Computed values

With DD-PBE0 on HSE06 geometries, we obtain for an osmium substitutional in carbon (Fd-3m, #227) (charge +1, spin 1/2, about D2d symmetry, nucleus: Os with 12 C at 1.83 to 2.59 Å, part of the defect and with the most spin) (remark: transition-metal guests' couplings missed their lab check; much of the isotropic part may be the PAW potential's error; the PAW potential made test molecules' isotropic parts too large; the orbital term is left out, and may be large; the isotropic part lacks core polarization) an A<sub>iso</sub>(¹⁸⁹Os) of -155 MHz. With DD-PBE0 on HSE06 geometries, we obtain for an osmium dopant on an aluminum site in wurtzite aluminium nitride (charge -1, spin 1, about C3v symmetry, nucleus: Os with 4 N at 2.11 to 2.17 Å, part of the defect and with the most spin) (remark: transition-metal guests' couplings missed their lab check; much of the isotropic part may be the PAW potential's error; the PAW potential made test molecules' isotropic parts too large; the orbital term is left out, and may be large; the isotropic part lacks core polarization) an A<sub>iso</sub>(¹⁸⁹Os) of -208 MHz.